First-principles data

TaVPt4Ni2 [C222, #21] by N12 (remark: doubtful: it includes the strain energy of another functional's geometry) => mixing energy relative to TaPt2Ni and VPt2Ni in the I-4m2 structure 5.602 meV/atom